Simulation summary

the free ion's multiplets run on tetragonal Yb3Al2O5F2 (I4/mmm) finished: μ_eff (free f ion, 300 K) = 0.00 μ_B
DFT (r2SCAN) run on BaCdAsF (P4/nmm) finished: modulus of rigidity = 28 GPa, modulus of elasticity = 70 GPa
DFT (PBE) run on tetragonal CsK2As (P4/mmm) finished: E_f = -0.21 eV per atom
r²SCAN0 run on triclinic NaBeCl3 (P-1) finished: calculated band-gap energy = 8.11 eV
DFT (r2SCAN) run on CrBeB (Cmcm) finished: E_f = -0.23 eV per atom
r²SCAN+D3 run on rhombohedral La2CuI2 (R-3m) finished: magnetic moment = 0.20 μB per atom
DFT (r2SCAN) run on Rh8B (Cmcm) finished: magnetic moment = 0.00 μB per atom
DFT (r2SCAN) run on orthorhombic K3AuO2 (Ibam) finished: atomic volume = 20.4 Å^3/atom
DFT (r2SCAN) run on monoclinic PbSnF4 (P2_1) finished: calculated band-gap energy = 3.81 eV; vs experiment: PbSnF4 (fluorite, Fm-3m): band gap = 3.5 eV (quenched to room temperature)
DFT (PBE) run on orthorhombic LuIrSi (Pnma) finished: magnetic moment = 0.00 μB per atom
the RPA on formation and cohesion (on PBEsol's orbitals) run on orthorhombic YPdAs (Pnma) (remark: from grey As) finished: random-phase-approximation (RPA) formation energy = -1.32 eV per atom
DFT (r2SCAN) run on double perovskite Ba2TmOsO6 finished: atomic volume = 14.3 Å^3/atom